Simulation summary

r²SCAN-D4/SMD//B3LYP-D4 run on the aqueous reaction CH3COOH + Zn(OH)(OZn(OH)(H2O)2)(H2O)2 → Zn(OH)(OC(O)(CH3))(H2O)2 + Zn(OH)2(H2O)2, undissociated molecules at 1 mol/L in pure water, no explicit solvent (remark: checked against only a few measurements) finished: Gibbs energy of reaction at 25 °C = 20.1 kJ/mol